First-principles data

In the lab, Tl2Ge2Se5 (C2/c) shows a density of 6 g/cm³ (Tl4Ge4S10 type, X-ray density, X-ray diffraction). Tl2Ge2Se5 (#15) was studied in HSEsol, where its theoretical minimum direct band gap equals 2.23 eV, its theoretical density equals 6.07 g cm⁻³ and its energy above the lowest-energy combination of other phases equals -13 meV per atom.
AgBiOS (#129) was studied in DFT-HSE06, where its theoretical minimum direct band gap equals 1.78 eV.
Within DFT-HSE06, NbOBr3 (#113) is found to have a theoretical minimum direct band gap of 2.97 eV.
When CaSiN2 (orthorhombic, Pbca) is measured, the optical gap is 4.16 eV (powder, diffuse reflection spectrum). CaSiN2 (#122) was studied in r2SCANh, where its theoretical minimum direct band gap equals 5.48 eV and its theoretical density equals 3.35 g cm⁻³.
YHSe (#187) was studied in DFT-HSE06, where its theoretical minimum direct band gap equals 2.73 eV.
Within DFT-r2SCAN, Ga3P4H3 (#160) is found to have a theoretical minimum direct band gap of 1.23 eV.
Within DFT-r2SCAN, MgB2O4 (#5) is found to have a theoretical minimum direct band gap of 5.74 eV.
SrBr2 (#12) was studied in DFT-r2SCAN, where its theoretical minimum direct band gap equals 4.85 eV.